With PBEsol, we obtain for monoclinic Zn5S2SeTe2 (space group C2/m) an electronic DOS in a window of about ±0.2 eV centered on the Fermi energy of 0.187 states/eV per atom.
Calculations on monoclinic Co2Pt2NiAl (space group C2/m) (+3% uniaxial strain along [001]) with MS-B86bl (remark: doubtful: the cells may be in different spin or electronic states, so their differences needn't come from the stated change) yield an electronic DOS in a window of about ±0.2 eV centered on the Fermi energy of 0.869 states/eV per atom, a near-EF spin polarization of -54.25 % and a maximum atom-resolved spin moment of 1.800 Bohr magnetons.
Calculations on cubic HfAg3 (space group Pm-3m) with rev-vdW-DF2 yield an electronic DOS in a window of about ±0.2 eV centered on the Fermi energy of 1.195 states/eV per atom and a mean Fermi velocity ⟨vF⟩ of 3.264 10⁵ m/s.
Calculations on tetragonal HfTaW2Ge2 (space group P4mm) with MS-B86bl yield an electronic DOS in a window of about ±0.2 eV centered on the Fermi energy of 0.674 states/eV per atom.